Q: What does r2SCAN+rVV10 give for orthorhombic sodium lanthanum antimonide Na3LaSb2 in #31?
A: The heat of formation is -0.8 eV atom⁻¹.

Task: estimate the r2SCAN+U result for rhombohedral barium manganese chloride Ba2MnCl6 in #148.
Answer: largest atomic magnetic moment 4.46 μB, μ_0M_s 0.00 T and FM stabilisation energy against the most favourable competing order -1 meV per magnetic atom

Task: estimate the r2SCAN+U+rVV10 result for hexagonal rubidium manganese bromide Rb3Mn2Br7 in #173.
Answer: heat of formation -1.6 eV atom⁻¹

Task: estimate the r²SCAN result for triclinic gallium aluminum oxide Ga5Al7O18 in #1.
Answer: density ρ 5.10 g/cm^3, energy above the convex hull of competing phases 14 meV/atom and atomisation energy per atom 5.80 eV atom⁻¹

Q: What does r2SCANh give for orthorhombic sodium copper arsenide Na2CuAs in #63?
A: The heat of formation is -0.5 eV atom⁻¹.

Task: estimate the r²SCAN result for tetragonal lithium barium tin selenide Li2BaSnSe4 in #121.
Answer: calculated Eg 2.1 eV
In experiments on it, the band gap is 2.18 eV (tetragonal).

Q: What does r2SCAN+rVV10 give for tetragonal U2MnO2Te2 in #115?
A: The density ρ is 8.78 g/cm^3, the energy above the convex hull of competing phases is 18 meV/atom and the atomisation energy per atom is 5.80 eV atom⁻¹.

Q: What does r²SCAN give for GdV2B6 in P6/mmm?
A: The cell volume per atom is 9 Å³ per atom.

Q: What does r²SCAN give for BiMnS2Cl in Pnma?
A: The largest atomic magnetic moment is 4.34 μB, the μ_0M_s is 0.00 T and the FM stabilisation energy against the most favourable competing order is -27 meV per magnetic atom.

Task: estimate the GGA-PBE result for orthorhombic magnesium tungsten oxide MgWO4 in #44.
Answer: heat of formation -2.4 eV atom⁻¹
Experiment gives MgWO4 (P2/c) a formation enthalpy of -366.3 kcal/mol, or -2.647 eV/atom (298 K).

Q: What does r2SCAN+U give for cubic cesium silver manganese fluoride CsAgMnF6 in #216?
A: The heat of formation is -2.4 eV atom⁻¹.

Q: What does r2SCAN+rVV10 give for MgFe2O4 in P-3m1?
A: The heat of formation is -2.0 eV atom⁻¹.
When MgFe2O4 (magnesioferrite, inverse spinel, Fd-3m) is measured, the formation enthalpy is -1427 kJ/mol (298 K).